r2SCAN with HSE06 band edges gives a bismuth-on-magnesium antisite in Bi₂Mg₄O₉ (No. 165) (Wyckoff 4d, x = 1/3, y = 2/3, z = 0.02, equilibrium with the decomposition phases) (remark: further charges may be stable) a formation energy with Fermi level at valence band top (charge +3) of -4.22 eV, a formation energy with Fermi level at valence band top (charge +2) of -2.63 eV, a formation energy with Fermi level at valence band top (charge +1) of -0.81 eV and a formation energy with Fermi level at valence band top (charge 0) of 2.00 eV.
r2SCAN gives a substitutional nitrogen impurity at the oxygen site paired with a vacant zinc site in InGaZnO₄ (No. 10) (ordered alloy structure) (remark: N_O–v_Zn can rearrange into a lower defect) a metastable transition level above valence band (-1/-2) of 0.73 eV.
r2SCAN with HSE06 band edges gives interstitial oxygen in La₃YO₆ (No. 206) (in the growth regime where the defect forms most readily) (remark: further charges may be stable) a formation energy with Fermi level in mid gap of -0.09 eV.
HSE06 predicts that the (100) surface of HgCd3Te4 (P-43m) (ending in Cd (out of HgCd) over 2 Te, from the bulk band edges) has an electron affinity of 4.31 eV.
r2SCAN predicts that V migration by the interstitial mechanism in Ge (Fd-3m) (diamond-cubic, charge +1, unpaired electrons: 4) has a migration barrier (in all three dimensions) of 0.66 eV.
HSE06 predicts that a vacant oxygen site in baddeleyite TiO₂ (Wyckoff position 4e at (0.44, 0.18, 0.65)) (remark: further charges may be stable) has a transition level above valence band (+2/+1) of 3.08 eV and a transition level below conduction band (+2/+1) of 0.75 eV.
r2SCAN gives the Zr₂Al₄C₅(011̄5) surface (No. 166) (outermost layer Al, subsurface 2 C) an outer atoms move out from slab middle (Al) of -0.24 Å.
r2SCAN+rVV10 with HSE06 band edges predicts that a substitutional lithium impurity at the magnesium site in ordered Mg₀.₇₅Zn₀.₂₅Te (No. 215) (remark: further charges may be stable) has a zero phonon line (electron capture at charge 0) of 2.26 eV, a relaxation energy (electron capture at charge 0) of 0.40 eV, a mean phonon energy (electron capture at charge 0) of 25 meV, a lower bound on the Huang Rhys factor (electron capture at charge 0) of 16.0, a classical barrier to nonradiative capture (electron capture at charge 0) of 2.17 eV and an emission peak if radiative (electron capture at charge 0) of 1.86 eV.
r2SCAN gives the LaNi₂As₂(100) surface (No. 129) (outermost layer LaNi₂As₂, subsurface LaNi₂As₂) an outer atoms move out from slab middle (La) of -0.10 Å.
r2SCAN+rVV10 with HSE06 band edges gives interstitial silicon in Tl₂SiS₃ (No. 2) (remark: further charges may be stable) a transition level above valence band (+1/0) of 1.76 eV and a transition level below conduction band (+1/0) of 0.88 eV.
HSE06 predicts that Si on Zn's site next to interstitial H in wurtzite ZnO (P63mc) (remark: shallow levels aren't counted) has a highest stable charge of 3 e and a lowest stable charge of 1 e.
HSE06 predicts that a substitutional tungsten impurity at the gallium site in wurtzite GaN (remark: further charges may be stable) has an emission width at 300 K (electron capture at charge +3) of 0.56 eV.
HSE06 predicts that a vacant calcium site in double perovskite Ca₂ScSbO₆ has a transition level above valence band (+2/-2) of 1.30 eV and a transition level below conduction band (+2/-2) of 4.49 eV.
r2SCAN with HSE06 band edges gives a substitutional silicon impurity at the boron site in Al₃BC₃ (No. 185) (4b site at fractional coordinates 1/3, 2/3, 0.26, optimal growth conditions for forming this defect) (remark: further charges may be stable) a formation energy with Fermi level in mid gap of 2.64 eV.
r2SCAN gives the LaMgNi₄(110) surface (No. 216) (outermost layer half a plane of Ni, subsurface LaMgNi₂) an outer atoms move out from slab middle (Ni) of -0.34 Å.
PBE0 gives a substitutional barium impurity at the hafnium site paired with a substitutional zirconium impurity at the hafnium site in baddeleyite-type HfO₂ a metastable transition level above valence band (-1/-2) of 1.90 eV.